Simulation summary

When amorphous Co40Fe29B26Ta5 is calculated with DFT-r2SCAN (remark: a learned potential made the glass), the constant-volume specific heat (harmonic approximation, 100 K) is 0.203 J g⁻¹ K⁻¹, the constant-volume specific heat (harmonic approximation, 150 K) is 0.292 J g⁻¹ K⁻¹, the constant-volume specific heat (harmonic approximation, 200 K) is 0.347 J g⁻¹ K⁻¹, the constant-volume specific heat (harmonic approximation, 250 K) is 0.384 J g⁻¹ K⁻¹, the constant-volume specific heat (harmonic approximation, 300 K) is 0.408 J g⁻¹ K⁻¹ and the constant-volume specific heat (harmonic approximation, 400 K) is 0.436 J g⁻¹ K⁻¹.
When amorphous Ge24Sb43Te7Se26 is calculated with r2SCAN+rVV10 (remark: a learned potential made the glass), the constant-volume specific heat (harmonic approximation, 500 K) is 0.248 J g⁻¹ K⁻¹ and the constant-volume specific heat (harmonic approximation, 600 K) is 0.249 J g⁻¹ K⁻¹.
When amorphous Sb5S73Te22 is calculated with r2SCAN+rVV10 (remark: a learned potential made the glass; this method failed its lab check; its conductivities tend to be low), the harmonic (Allen-Feldman) thermal conductivity at 100 K is 0.133 W/(m·K), the harmonic (Allen-Feldman) thermal conductivity at 150 K is 0.140 W/(m·K), the harmonic (Allen-Feldman) thermal conductivity at 200 K is 0.144 W/(m·K), the harmonic (Allen-Feldman) thermal conductivity at 250 K is 0.145 W/(m·K), the harmonic (Allen-Feldman) thermal conductivity at 400 K is 0.147 W/(m·K) and the harmonic (Allen-Feldman) thermal conductivity at 500 K is 0.148 W/(m·K).
We ran r2SCAN+rVV10 on amorphous C95H5 at 3.389 g/cm³ (remark: a learned potential made the glass; the glass is under strong stress; this method failed its lab check; its conductivities tend to be low) and found that its harmonic (Allen-Feldman) thermal conductivity at 100 K is 0.485 W/(m·K), its harmonic (Allen-Feldman) thermal conductivity at 150 K is 1.02 W/(m·K), its harmonic (Allen-Feldman) thermal conductivity at 200 K is 1.59 W/(m·K), its harmonic (Allen-Feldman) thermal conductivity at 250 K is 2.13 W/(m·K), its harmonic (Allen-Feldman) thermal conductivity at 400 K is 3.37 W/(m·K) and its harmonic (Allen-Feldman) thermal conductivity at 500 K is 3.89 W/(m·K).
We ran r2SCAN+rVV10 on amorphous 77HfO2·23TiO2 (remark: a learned potential made the glass; this method failed its lab check; its conductivities tend to be low) and found that its harmonic (Allen-Feldman) thermal conductivity at 600 K is 1.04 W/(m·K).
When amorphous Ta36Ti29Nb28Te7 oxide is calculated with DFT-r2SCAN (remark: a learned potential made the glass), the static k value is 22.761.
When interstitial Ag in amorphous Sc2O3 (mean over sites) is calculated with DFT-HSE06 (remark: this method missed its lab check; a learned potential made the glass), the unrelaxed charge transition level from E_VBM, +3 → +2 in the +3 geometry is 2.54 eV, the vertical charge transition level below the CBM, charge +3 to +2 is 2.98 eV, the unrelaxed charge transition level from E_VBM, +2 → +1 in the +2 geometry is 2.41 eV, the vertical charge transition level below the CBM, charge +2 to +1 is 3.07 eV, the unrelaxed charge transition level from E_VBM, +1 → +2 in the +1 geometry is -0.09 eV and the vertical charge transition level below the CBM, charge +1 to +2 is 5.61 eV.
We ran r2SCAN+rVV10 on amorphous Ge21Sb10Te9Se60 (remark: a learned potential made the glass; this method failed its lab check; its conductivities tend to be low) and found that its harmonic (Allen-Feldman) thermal conductivity at 100 K is 0.122 W/(m·K), its harmonic (Allen-Feldman) thermal conductivity at 150 K is 0.129 W/(m·K), its harmonic (Allen-Feldman) thermal conductivity at 200 K is 0.132 W/(m·K), its harmonic (Allen-Feldman) thermal conductivity at 250 K is 0.134 W/(m·K), its harmonic (Allen-Feldman) thermal conductivity at 400 K is 0.135 W/(m·K) and its harmonic (Allen-Feldman) thermal conductivity at 500 K is 0.136 W/(m·K).